Computed values

| formula | case | method | mean Y-O bond length [Å] | mean Y-N bond length [Å] | shortest intermolecular C-H contact [Å] | shortest intermolecular H-H contact [Å] | shortest intermolecular O-H contact [Å] |
|---|---|---|---|---|---|---|---|
| solid Y(C11H20NO2)3 (C11H20NO2 has SMILES COCCN=C(C)C=C([O-])C(C)(C)C) | molecular crystal, space group P-1, 2 formula units per primitive cell, hypothetical packing copied from the Er analogue | rev-vdW-DF2 | 2.283 | 2.475 | 2.71 | 2.24 | 2.59 |